Simulation summary

Calculations on a K-for-Zn substitution in ordered Mg$_{0.5}$Zn$_{0.5}$Se [P$\bar{4}$m2] (chemically ordered alloy) with DD-RSH-CAM (remark: a lower state may be missing; a charge may not be stable; this method missed its lab check on levels) yield an emission FWHM at room temperature for electron capture in charge state 0 of 0.37 eV.
Calculations on C in an interstitial position (C<sub>i</sub>) in ordered Mg<sub>0.125</sub>Zn<sub>0.875</sub>Se [F-43m, cubic] (chemically ordered alloy) with DD-RSH-CAM (remark: a lower state may be missing; this method missed its lab check on levels) yield an emission FWHM at room temperature for electron capture in charge state +1 of 0.45 eV.